Experimentally, the (110) surface of ZnSe (F-43m) has a surface energy of 0.6 J/m² ((110) face, fracture energy, fracture experiments). With r2SCAN+rVV10, we obtain for zinc-blende ZnSe (110) a surface energy of 0.56 J/m2.
With r2SCAN+rVV10, we obtain for Tl8S3Cl2 (221) (C2/m) a surface energy of 0.26 J/m2.
Calculations on the (110) surface of ScMg3Pt4 (Pmma) with r2SCAN meta-GGA yield a surface energy of 1.60 J/m2.
Calculations on the (101) surface of Sc4Ni3Al16 (P4/mmm) (no spin) with r2SCAN meta-GGA yield a surface energy of 1.55 J/m2.
Calculations on chalcopyrite BeSiAs2 (100) (I-42d) with r2SCAN meta-GGA yield a surface energy of 1.11 J/m2.
With r2SCAN meta-GGA, we obtain for the (132) surface of HgZn2Te3 (Imm2) a surface energy of 0.25 J/m2.
With r2SCAN+rVV10, we obtain for SnCdNa2S4 (112) (I-4) a surface energy of 0.54 J/m2.
With r2SCAN meta-GGA, we obtain for Nb2LiO5 (-111) (P1) (remark: may be polar) a surface energy of 0.91 J/m2.